Simulation summary

Calculations on Ag at the [1-10]-tilt Σ3 (111) symmetric grain boundary in bcc W (with 1.44 solute atoms per square nanometre) with r2SCAN (remark: this method missed its lab check) yield a segregation energy from its most stable site in bulk W (negative if bound) (most stable site) of -1.44 eV.
With RPBE, we obtain for N diffusion along the coincidence interface of W(001) with TiN(001) (8:9 surface unit cells, twist angle 45°, in-plane strain in TiN of -0.2% and -0.2%) (remark: the same calculation in r2SCAN missed its lab check; an idealized interface; metastable, as the host can rebuild around the defect) a segregation energy from its most stable site in bulk W (negative if bound) of -3.15 eV.